r2SCAN and r2SCAN+rVV10 predicts that Se2S (space group C2) has a largest Pockels coefficient of 14.4 pm/V, a largest n3r of 258 pm/V and a largest n3r over the permittivity along the field of 34.9 pm/V.

r2SCAN predicts that wadsleyite (Mg2SiO4) has a rms displacement along one axis at 298 K (Mg) of 0.065 Å, a rms displacement along one axis at 298 K (Si) of 0.053 Å and a rms displacement along one axis at 298 K (O) of 0.064 Å.